Computed values

[transition-state theory on PBEsol] a single Ni adatom at an A step (with a square microfacet) of Ti(0001) (remark: the same calculation in r2SCAN+rVV10 missed its lab check on barriers; the program warned about an electronic state): terrace hopping rate per path at 25 °C = 4.4e+08 s⁻¹, terrace hopping rate per path at 100 °C = 2.6e+09 s⁻¹, terrace hopping rate per path at 250 °C = 1.9e+10 s⁻¹, terrace hopping rate per path at 400 °C = 5.9e+10 s⁻¹
[transition-state theory with Eckart tunneling on ωB97M-V//ωB97X-D3(BJ)] gas-phase abstraction Rh(EtCp)(CO)2 + O → Rh(cyclo[C(CH2CH2)CHCHCHCH])(CO)2 + OH (remark: not checked against measurements; overstated, as the saddle lies below the reactants): high-pressure-limit log₁₀(reaction efficiency per collision) at 100 °C = -0.4, high-pressure-limit log₁₀(reaction efficiency per collision) at 200 °C = -0.9, high-pressure-limit log₁₀(reaction efficiency per collision) at 300 °C = -1.3, high-pressure-limit log₁₀(reaction efficiency per collision) at 400 °C = -1.6
[r2SCAN+rVV10] β-Si3N4(0001) with 6.0 NH2 and 6.0 NH per nm², band of the rock of NH2 bonded to Si (3 modes per cell) at the reacting site before the step N-H* + Mo(NtBu)2(NMe2)2 → N-Mo(NtBu)2(NMe2)* + HNMe2, 1.5 nm² cell (remark: not checked against measurements): IIR per cell (E ⊥ surface) = 4.3 km/mol
[optB88-vdW//rev-vdW-DF2] CH3 on the Ru(0001) surface at a p-cymene precoverage of 0.6 molecules nm⁻², 1.59 nm² cell, cymene: p-cymene (remark: the same calculation in rev-vdW-DF2 missed its lab check on clean surfaces; the clean surface's cell may differ in width): change in adsorption energy relative to the clean surface (positive = weaker binding) = 0.09 eV
[r2SCAN+rVV10] AlN(10-10) slab with each top Al terminated by a single OH and each top N by a single H, surface Al atom (bonded to 3 N, and to 2 F of the adsorbate; 1.6 Å below the adsorbate-free surface's top heavy atom) beside reacted WF6 (turned into F6OW (with O from the slab, on Al)), surface coverage 1.08 nm⁻² (remark: the surface is metastable, as it has a lower form; other products may be lower): d_min(Al–N) = 1.89 Å, distance from Al to its farthest bonded N neighbor = 1.95 Å, shortest Al–F bond length to the adsorbate = 1.79 Å, maximum bond length r_max(Al–F_ads) = 1.98 Å
[DD-PBE0 on HSE06 geometries] GaAs (gallium monoarsenide), defect pair of a missing As atom and Zn substituting for Ga, charge -1, spin 1/2, about Cs symmetry, nucleus: As with 4 Ga at 2.44 to 2.49 Å, 2.49 Å from the atom with the most spin, mean of 2 alike (remark: this charge is never the stable one; the isotropic part lacks core polarization): isotropic part of the ⁷⁵As hyperfine interaction = 119 MHz, axial component T of the As-75 hyperfine tensor (A∥ = a_iso + 2T) = 16.6 MHz
[r2SCAN+rVV10 on r2SCAN geometries] zirconium interstitial in amorphous HfO2, q = 0, ensemble mean over amorphous models, lowest-energy site in each (remark: not checked against measurements; a learned potential made the glass; charge or spin leaves the guest in some cells; the glass settled further in some cells): E_sol vs. bulk Zr = 0.75 eV, E_sol (ref. free Zr atom) = -5.21 eV
[PBEsol ΔSCF on HSE06 geometries] amorphous ZrO2 film on amorphous Al2O3, O atom (bonded to 1 H at 0.97 Å and 3 Zr at 2.17 to 2.66 Å; bonded to the added H; 2.0 Å into the amorphous ZrO2 from the interface) at interstitial H (charge +1; 2.4 Å into the amorphous ZrO2 from the interface) in a stack (remark: atoms' shifts narrowly missed their lab check; one small model of the interface): O 1s chemical shift relative to the same atom in the absence of the defect = 1.81 eV, O 1s initial-state shift referenced to the same atom without the defect = 1.08 eV, final-state (screening) contribution to the O 1s binding energy shift relative to the same atom in the defect-free structure = 0.73 eV
[TASK on r2SCAN geometries] ZnO (P63mc) with Lu on 1.39% of the Zn sites (5.9×10²⁰ cm⁻³), periodic array of neutral dopants, at the undoped r2SCAN lattice, no spin-orbit coupling (remark: not checked against measurements): free electrons per dopant = 1
[binary-encounter-Bethe (BEB) theory on G0W0 levels//ωB97X-D3(BJ)] gaseous Ca(OH)2, name: dihydroxocalcium (remark: not checked against measurements): k_ion (Maxwellian electrons, kBT = 2 eV) = 3.1e-16 m³/s, k_ion (Maxwellian electrons, kBT = 3 eV) = 2.3e-15 m³/s, k_ion (Maxwellian electrons, kBT = 5 eV) = 1.3e-14 m³/s, k_ion (Maxwellian electrons, kBT = 10 eV) = 6e-14 m³/s
[LAK on r2SCAN geometries] amorphous oxide of In and Zn in the atomic ratio 1:5, O atom (bonded to 1 In and 3 Zn at 1.93 to 2.13 Å), pristine, quenched model 5 (remark: such values missed their lab check; a learned potential made the glass): ¹⁷O quadrupolar coupling constant C_Q = -0.72 MHz
[r²SCAN] ZnTe (zinc telluride), defect pair of a missing Te atom and N substituting for Te, defect charge +1, Cs point symmetry (remark: the structure may be metastable in r2SCAN; further local modes may be missing): ⟨d(N–Zn)⟩ (defect N, 4 neighbors, 64-site cell, 1 k-point) = 1.979 Å, net spin magnetic moment = 0 Bohr magnetons
[r2SCAN+rVV10] wurtzite GaN co-doped with Li (4.17% of cation sites) and Ta (4.17% of cation sites), 0 GPa, Ga44Li2Ta2N48 quasirandom supercell, single configuration (remark: not checked against measurements): κ⊥ (static, perpendicular to c, fixed strain) = 10.00, static relative permittivity εr along c at constant strain = 11.36
[transition-state theory on rev-vdW-DF2//r2SCAN+rVV10] hydroxylated α-cristobalite SiO2(101) (single silanols, 4.9 OH/nm²), reaction O-AlEt2* + H2 → O-AlHEt* + C2H6 (co-reactant's ligand exchange; following O-H* + AlEt3 → O-AlEt2* + C2H6; the grafted Al is bonded to one O and one OH of the surface), lateral cell size 1.63 nm² (remark: r2SCAN+rVV10 missed its lab check on barriers): log10 of the number of barrier crossings per second per free site from the gas at 1 Torr and 100 °C = -16.0, log10 of the number of barrier crossings per second per free site from the gas at 1 Torr and 200 °C = -11.5, log10 of the number of barrier crossings per second per free site from the gas at 1 Torr and 300 °C = -8.6, log10 of the number of barrier crossings per second per free site from the gas at 1 Torr and 400 °C = -6.6
[PBEsol ΔSCF on r2SCAN+rVV10 geometries] (111) face of silicon in which each topmost atom carries one CH3, C atom (in C2H4; bonded to 2 H and C, and to C of the surface) of reacted C2H4 (turned into C3H7 (with CH3 from the slab, on Si)), surface coverage 0.87 nm⁻² (remark: not checked against measurements; other products may be lower): ΔEB(C 1s) relative to C coordinated by 2 H and one C in C2H4 gas = -1.96 eV
[HSE] zinc-blende CdTe (F-43m), F on Te's site: shortest F–Cd bond length, q = -1 = 2.23 Å, F dopant offset from the lattice site at q = -1 = 1.22 Å